DFT results

MoVS2Te2 (space group P3m1) (-0.75% [1-100] uniaxial strain) was studied in PBE+D3(BJ), where its average DOS within approximately ±0.2 eV of the Fermi level equals 0.287 states/eV per atom, its spin polarization ratio near the Fermi energy equals -54.88 %, its maximum local spin moment equals 0.590 μB, its energy relative to the unstrained structure equals 0.502 meV per atom and its uniaxial stress (+ tensile, − compressive) equals -1.132 GPa.
Within PBE, D023 HfAl3 (ε = +2% along [001], all other strain components zero) is found to have an average DOS within approximately ±0.2 eV of the Fermi level of 0.267 states/eV per atom.
zirconium tantalum tungsten carbide (ZrTa2WC4) (space group Cmmm) (+3% equibiaxial strain in (010)) was studied in r²SCAN, where its average DOS within approximately ±0.2 eV of the Fermi level equals 0.312 states/eV per atom.
TaMoCuAl5 (space group P4/mmm) (-3% biaxial strain in the (001) plane, other dimensions held) was studied in r²SCAN, where its average DOS within approximately ±0.2 eV of the Fermi level equals 0.306 states/eV per atom, its energy relative to the unstrained structure equals 35.79 meV per atom and its avg. in-plane stress (+ = tension) equals -13.68 GPa.
Within LDA, CrNbO4 (space group Cmmm) (on the lattice of TiNbO4) is found to have an average DOS within approximately ±0.2 eV of the Fermi level of 0.268 states/eV per atom, a spin polarization ratio near the Fermi energy of 77.14 % and a maximum local spin moment of 2.676 μB.
cobalt nickel cadmium nitride (Co3Ni3Cd2N2) (space group Pmmm) (+4.5% [100] uniaxial strain) was studied in r²SCAN, where its average DOS within approximately ±0.2 eV of the Fermi level equals 0.486 states/eV per atom, its spin polarization ratio near the Fermi energy equals -57.87 % and its maximum local spin moment equals 1.418 μB.
Within PBE, FeCo2Ni intermetallic (space group Pmm2) is found to have an average DOS within approximately ±0.2 eV of the Fermi level of 0.846 states/eV per atom, an average Fermi velocity of 3.108 10⁵ m/s and a spin polarization ratio near the Fermi energy of -62.55 %.
titanium tungsten silicide (TiWSi4) (space group F222) was studied in PBEsol, where its average DOS within approximately ±0.2 eV of the Fermi level equals 0.333 states/eV per atom.
indium mercury oxide (InHgO) (space group P4/mmm) was studied in LDA, where its average DOS within approximately ±0.2 eV of the Fermi level equals 0.338 states/eV per atom, its average Fermi velocity equals 7.790 10⁵ m/s, its elastic constant C11 equals 123.4 GPa, its elastic constant C12 equals 104.1 GPa, its elastic constant C13 equals 60.56 GPa and its elastic constant C33 equals 99.91 GPa.
tungsten zirconium nitride (W3Zr2N5) (space group R-3m) (keeping the Nb3Zr2N5 lattice) was studied in PBEsol, where its average DOS within approximately ±0.2 eV of the Fermi level equals 0.477 states/eV per atom.
An isolated sheet of titanium chloride (TiCl3) was studied in LDA, where its average DOS within approximately ±0.2 eV of the Fermi level equals 0.782 states/eV per atom, its spin polarization ratio near the Fermi energy equals 99.04 % and its maximum local spin moment equals 0.754 μB.
Ni2Sn (space group P63/mmc) was studied in LDA (VWN), where its average DOS within approximately ±0.2 eV of the Fermi level equals 0.612 states/eV per atom.
BC8 Sn was studied in PBE, where its average DOS within approximately ±0.2 eV of the Fermi level equals 0.309 states/eV per atom.
Within PW91, AuTe2I (space group Pmma) (-2.4% [010] uniaxial strain) (remark: doubtful) is found to have an average DOS within approximately ±0.2 eV of the Fermi level of 0.104 states/eV per atom.
Within SCAN, Ti2TaPd3Si3 (space group Amm2) (+4.5% shear strain between [010] and [100]) is found to have an average DOS within approximately ±0.2 eV of the Fermi level of 0.454 states/eV per atom.
InGaTe2 (space group P4/mmm) was studied in LDA, where its average DOS within approximately ±0.2 eV of the Fermi level equals 0.427 states/eV per atom and its average Fermi velocity equals 8.156 10⁵ m/s.
TaMoS2Se2 (space group P3m1) was studied in SCAN, where its average DOS within approximately ±0.2 eV of the Fermi level equals 0.414 states/eV per atom.
CoNiGeSi (space group Pmm2) was studied in LAK (remark: doubtful: the average over energy may be far from the value at the Fermi level itself, and can even change the other way), where its average DOS within approximately ±0.2 eV of the Fermi level equals 0.510 states/eV per atom.
yttrium magnesium silicide (YMg3Si2) (space group P6/mmm) was studied in r²SCAN, where its average DOS within approximately ±0.2 eV of the Fermi level equals 0.427 states/eV per atom.
GeAs2S2Te2 (space group I-4m2) was studied in PBE, where its average DOS within approximately ±0.2 eV of the Fermi level equals 0.535 states/eV per atom.
tin lead germanide (SnPbGe2) (space group Pmm2) was studied in PBEsol, where its average DOS within approximately ±0.2 eV of the Fermi level equals 0.192 states/eV per atom and its average Fermi velocity equals 5.676 10⁵ m/s.
Cu3Au-type Pt3Sn was studied in r²SCAN, where its average DOS within approximately ±0.2 eV of the Fermi level equals 0.269 states/eV per atom and its average Fermi velocity equals 3.274 10⁵ m/s.
Within PBE+D3(BJ), lanthanum vanadium selenide (LaVSe4) (space group P2/m) is found to have an average DOS within approximately ±0.2 eV of the Fermi level of 0.642 states/eV per atom, a spin polarization ratio near the Fermi energy of 61.06 % and a maximum local spin moment of 1.470 μB.
Within PBE+D3(BJ), PbPtS4 (space group P-3m1) is found to have an average DOS within approximately ±0.2 eV of the Fermi level of 0.174 states/eV per atom, a G_H of 21.19 GPa, a polycrystalline Young's modulus (Hill) of 55.51 GPa, an elastic constant C11 of 153.3 GPa, an elastic constant C12 of 52.89 GPa and an elastic constant C13 of 30.75 GPa.
Within LDA, calcium tin antimonide (Ca2SnSb) (space group Amm2) is found to have an average DOS within approximately ±0.2 eV of the Fermi level of 0.550 states/eV per atom and an average Fermi velocity of 4.859 10⁵ m/s.
Ru3Ga4 intermetallic (space group C2/m) (-0.5% equibiaxial strain in (100)) was studied in r²SCAN, where its average DOS within approximately ±0.2 eV of the Fermi level equals 0.697 states/eV per atom.
Within SCAN, MnCo intermetallic (space group Pm-3m) (+3% (111) biaxial strain, out-of-plane dimension fixed) is found to have an average DOS within approximately ±0.2 eV of the Fermi level of 0.871 states/eV per atom, an average Fermi velocity of 3.250 10⁵ m/s, a spin polarization ratio near the Fermi energy of 64.38 %, a maximum local spin moment of 3.177 μB, an energy relative to the unstrained structure of 30.07 meV per atom and an avg. in-plane stress (+ = tension) of 12.64 GPa.
MnPtNi6 (space group P4/mmm) was studied in LDA, where its average DOS within approximately ±0.2 eV of the Fermi level equals 1.742 states/eV per atom, its spin polarization ratio near the Fermi energy equals -14.77 % and its maximum local spin moment equals 2.736 μB.
Within PBE, V (space group Im-3m) (at 2.5 GPa) is found to have an average DOS within approximately ±0.2 eV of the Fermi level of 1.762 states/eV per atom and an average Fermi velocity of 3.972 10⁵ m/s.
Ni6BAs2 (space group P-62m) (keeping the Ni6BSi2 lattice) was studied in PBEsol, where its average DOS within approximately ±0.2 eV of the Fermi level equals 0.188 states/eV per atom.
Within r2SCAN+rVV10, Zr6AgGa2 (space group P-62m) (on the lattice of Zr6CoGa2) is found to have an average DOS within approximately ±0.2 eV of the Fermi level of 0.907 states/eV per atom.
Within LDA, L12 VIr3 is found to have an average DOS within approximately ±0.2 eV of the Fermi level of 0.565 states/eV per atom and an average Fermi velocity of 4.743 10⁵ m/s.